Computed values

a single Au adatom on Ir(111) / DFT-PBEsol (remark: the same calculation in r2SCAN+rVV10 missed its lab check on metal adatoms) / ΔE_ads from the free atom (negative = exothermic) -3.362 eV
HBr on an amorphous Si₂N₂O substrate functionalized with NH₂ (1.7/nm²), OH (3.4/nm²) and NH (3.4/nm²), coverage 0.85 per nm², reacted: split into Br (unbound) and H (on N), 1 Br-H bond opened / HSE06-D3//r²SCAN+rVV10 (remark: not checked against measurements; one small patch, and a learned potential made the glass; the surface is metastable, as it has a lower form; other products may be lower) / energy of reactive adsorption from the gas phase, negative for exothermic adsorption -1.26 eV
isolated Cu⁰–Cs⁰ atom pair, lowest electronic state found, relative to the separated-atom limit / scalar-relativistic Hartree-Fock (remark: not checked against measurements) / E_int at R = 2.4 Å 1.423 eV
gas-phase reaction GaF3(C2H4) → GaF3 + C2H4 / PBE0-D3(BJ) / r(Ga-C), leaving ligand, reactant geometry 2.474 Å / Wiberg-Mayer bond order to the leaving group (total) 0.33 / Q_Bader(L), L = leaving ligand, reactant geometry 0.16 e / non-ZPE-corrected dissociation energy to fragments in their unrelaxed geometries 95 kJ mol⁻¹
gas-phase dissociative ionization e⁻ + Ru(cod)(CO) → Ru(CO)⁺ + cod + 2 e⁻, cod: 1,5-cyclooctadiene / r²SCAN-D4//ωB97X-D3(BJ) (remark: not checked against measurements) / thermodynamic threshold energy at 0 K 10.72 eV
the aqueous equilibrium [SiF3(OH)3]²⁻ + HF ⇌ [SiF4(OH)2]²⁻ + H2O / ωB97M-V/C-PCM//B3LYP-D4 with no outer waters (remark: not checked against measurements, and ωB97M-V/SMD's mean absolute error on binding constants is 8.1 log units) / log_10 K (25 °C) 12.6
monoclinic indium gallium zinc oxide (InGaZnO₄) (P2/m), aluminum at the gallium position neighboring an oxygen monovacancy, cations ordered, O site, first shell of 2 Ga + 2 Zn with mean distance 1.99 Å, m_tot = 1 μB at q = +1 and 0 μB at q = 0, metastable (not lowest-energy) state at q = +1 / DD-r²SCAN (remark: one charge is never the lowest (negative U); the pair isn't bound at some charges; such barriers missed their lab check, and real ones can be far lower) / Marcus electron-capture barrier, q = +1 0.00 eV / classical hole capture barrier at charge 0 from the configuration coordinate diagram 0.50 eV / Marcus barrier for hole capture in charge state 0 0.51 eV
Si(110) slab with one H adsorbed on each Si atom of the top layer, reaction SiH4 → SiH3* + H* (opening one of the surface's Si-Si bonds), 1.25 nm² supercell / r²SCAN+rVV10 / Si-Si separation at the saddle point (bond formed in the reaction) 2.45 Å / d_TS(H–Si) of the bond formed in the reaction 1.80 Å / Si–H separation at the saddle point for the bond that breaks 1.93 Å / Si-Si separation in the transition state, bond broken in the reaction 2.50 Å / lower limit on the imaginary-mode wavenumber at the TS 638 cm^-1
gas-phase electron-impact dissociative ionization RuF(CO)₂ + e⁻ → F⁺ + Ru(CO)₂ + 2e⁻ / ωB97M-V//ωB97X-D3(BJ) (remark: not checked against measurements) / thermodynamic threshold energy at 0 K 22.29 eV
amorphous Ga₂O₃, 12 O atoms (those within 4 Å of the defect) at an O vacancy holding one H (charge -1; as H on metal; the missing O was bonded to 4 Ga; nearest metals Ga at 1.9 Å, Ga at 2.1 Å, Ga at 2.2 Å, Ga at 2.3 Å and Ga at 3.2 Å) / DFT-r2SCAN (remark: not checked against measurements; a learned potential made the glass; metals trap two of the electrons, and in HSE06 such forms are almost never as stable as charge +1; without the cell's charged background, about 0.2 eV higher per unit of positive charge) / average initial-state O 1s BE shift vs. the same atoms in the defect-free cell 0.08 eV
cubic titanium(III) nitride (TiN) (Fm3̄m), unsupported (110) film with a thickness of 2.99 nm, made, number of atomic layers N = 20 / DFT-r2SCAN (remark: this method missed its lab check on elements' work functions) / WF 3.00 eV
3C-SiC (F-43m), O on C's site, charge +1, 1 unpaired electron, no free-carrier scattering, 1e20 defects/cm³ / HSE06 (partly with r²SCAN force constants) + T-matrix and Boltzmann transport (remark: the same calculation in r2SCAN missed its lab check on dopants that give free carriers; the defect's scattering is probably a little low; leaves out scattering by the defect's spin or reorientation) / relative reduction in κ_ph (300 K) 48 % / 1/κ_defective − 1/κ_pristine at 300 K 1.7 m K/kW
CsCl-type AlSc, monocrystalline, zero surface specularity, mean over crystallographic orientations / PBEsol + a Boltzmann size-effect model (remark: not checked against measurements; its bulk resistivity comes from a calculation that missed its lab check) / thin-film resistivity at 295 K and 5 nm thickness 33.5 μΩ-cm / thin-film resistivity at 295 K and 10 nm thickness 24.7 μΩ-cm / thin-film resistivity at 295 K and 20 nm thickness 19.9 μΩ-cm / thin-film resistivity at 295 K and 50 nm thickness 17.0 μΩ-cm
zinc-blende SiGe (F-43m), Pt on Si's site, an ordered alloy, net spin 2 μB at charge 0 and 1 μB at charge -1 / DFT-HSE06 (remark: the same atoms are lower as another defect; the spin is unsure; such values missed their lab check) / E(q = 0, R_eq of q = -1) − E(q = 0, R_eq of q = 0) 0.18 eV / Huang-Rhys parameter for charge state 0, from the relaxed geometry of charge state -1 16 / effective phonon energy at charge 0, 0/-1 configuration coordinate 11 meV / E(q = -1, R_eq of q = 0) − E(q = -1, R_eq of q = -1) 0.16 eV / Huang-Rhys parameter for charge state -1, from the relaxed geometry of charge state 0 15 / effective phonon energy at charge -1, 0/-1 configuration coordinate 11 meV
Na atom inserted into amorphous SiOCN containing 11% H, net charge +1, Fermi energy at midgap, cell average over ground-state sites / DD-PBE0 on r²SCAN geometries (remark: not checked against measurements; the glass is a bond-switching model; the glass settled further in some cells) / solution energy relative to an isolated Na atom -2.65 eV
H₂O₂-mediated cleavage of the Ti–N bond in aqueous solution (O–O bond preserved, oxidised titanium nitride surface modelled as a Ti(OH)₃-NHTi(OH)₃ cluster), 3 additional explicit water molecules, 1 M etchant, pathway in which the metal first binds the incoming group / ωB97M-V/SMD//B3LYP-D4 (remark: this method missed its lab check; includes the metal's uptake of water; the metal may hold too few waters; forms with a further bridge, which can be much lower, were left out) / relative Gibbs energy of TS4 (Ti-N bond breaking, 25 °C, separated reactants set to zero) -14.8 kJ mol⁻¹ / free energy of the product complex with respect to the isolated reactants at 25 °C -67.2 kJ mol⁻¹